Task: estimate the BEEF-vdW result for a Li atom occupying a Mg lattice site (site 1 of 2) in AuMg3Pt12 [P4/mmm, #123] (on 1 of 6 sublattice sites).
Answer: DOS within ~0.4 eV of E_F 0.859 states/eV per atom

Q: What does r2SCAN give for Au4PtY5(110) surface [P4/mmm, #123] (film thickness 5.0 Å)?
A: The DOS within ~0.2 eV of E_F is 0.843 states/eV per atom.

Q: What does HSE03 give for Ag9Cu(101) surface [P4/mmm, #123] (film thickness 11.3 Å) (remark: doubtful: it includes the strain energy of another functional's geometry)?
A: The surface energy per unit area is 0.92 J/m^2.

Task: estimate the PBEsol result for anatase-type zirconium(IV) oxide(110) surface (film thickness 4.2 Å).
Answer: CBM depth below vacuum 2.56 eV
Measurements on ZrO2 (phase not stated) find an electron affinity of 2.5 eV.

Q: What does PBEsol give for a neutral Ti vacancy defect in B2MnO6Ti [R-3, #148] (40-atom simulation cell, with respect to the elemental phases)?
A: The defect formation energy is 7.48 eV.

Q: What does r2SCAN give for AuNiSn4 [P21/c, #14]?
A: The minimum distance between any two atoms is 2.496 Å.

Task: estimate the r2SCAN result for CGaTi3 [C2/m, #12].
Answer: volume 14.2 A^3/atom

Q: What does optB88-vdW give for LaY5Bi6 [C2/m]?
A: The DOS within ~0.4 eV of E_F is 0.160 states/eV per atom.